r2SCAN run on Sc2HfNi (space group Cmcm) finished: Sc 3d electron count per atom (filled states) = 1.8, occupied Sc 3d band centre relative to E_F = -1.44 eV, Hf 5d electron count per atom (filled states) = 3.2, occupied Hf 5d band centre relative to E_F = -1.53 eV, Ni 3d electron count per atom (filled states) = 8.8, occupied Ni 3d band centre relative to E_F = -2.43 eV